{"compound": "Cs2CoCrS4", "space_group": "Fddd, orthorhombic", "method": "r2SCAN+rVV10", "electron effective mass along a [m_0]": 2.3, "electron effective mass along b [m_0]": 9.7, "conduction-band effective mass along c [m_0]": 23}